{"formula": "C", "sg": "Fd-3m", "case": "interstitial C, charge -2", "xc": "r²SCAN", "remark": "such values missed their lab check", "initial-state C 1s core-level binding-energy shift relative to the perfect crystal, averaged over 2 atoms 2.1 Å from the defect center [eV]": -1.73, "initial-state chemical shift of the carbon 1s binding energy for one atom 2.3 Å from the centre of the defect, referenced to the perfect lattice [eV]": -1.24, "carbon 1s initial-state core-level shift (CLS) in binding energy with respect to the pristine crystal, for the one atom with the lower value among 2 inequivalent types 2.4 Å from the center of the defect [eV]": -2.42, "initial-state ΔEB(C 1s) w.r.t. perfect crystal (avg. of 2 atoms at r = 2.4 Å from defect center, higher-valued of 2 site types at this r) [eV]": -1.31, "initial-state C 1s core-level binding energy shift relative to the pristine crystal, averaged over 2 atoms at 2.5 Å from the defect center (lower value of 2 inequivalent site types at that distance) [eV]": -1.56, "initial-state ΔEB(C 1s) w.r.t. perfect crystal (avg. of 2 atoms at r = 2.5 Å from defect center, higher-valued of 2 site types at this r) [eV]": -1.15}
{"formula": "4H-SiC", "sg": "P6₃mc, hexagonal", "case": "interstitial boron atom, 4H polytype, charge state +3", "xc": "r²SCAN", "remark": "such values missed their lab check", "initial-state C 1s core-level binding-energy shift relative to the perfect crystal, averaged over 4 atoms 1.7 Å from the defect center [eV]": 2.29, "initial-state C 1s core-level binding-energy shift relative to the perfect crystal, averaged over 5 atoms 3.6 Å from the defect center [eV]": 1.09}